Compound, Symmetry, Theory, "Sizes of spin moments (with spin-orbit coupling, Fe) [μB]"
Au1 Fe1 O3, C2/m, r²SCAN+U, 3.81